compound; system; method; remark; net Ru loading per cycle at T = 200 °C [atoms/nm²]
thermal Ru ALD on Ru(0001) using (ethylbenzene)(1,3-butadiene)Ru(0) and H2; doses: 10 Pa for 2 s then 100 Pa for 10 s, with 5 s purges, PhEt: ethylbenzene; a mean-field microkinetic model on optB88-vdW//rev-vdW-DF2 (worse than guessing on published processes); "this model missed its lab check; the precursor already loosens a ligand as it lands; the model has no sink for the precursor's carbon, so any that stays limits growth; no growth of Ru, with solid C favoured; that may be false, as this functional puts deposition too far uphill"; 0.00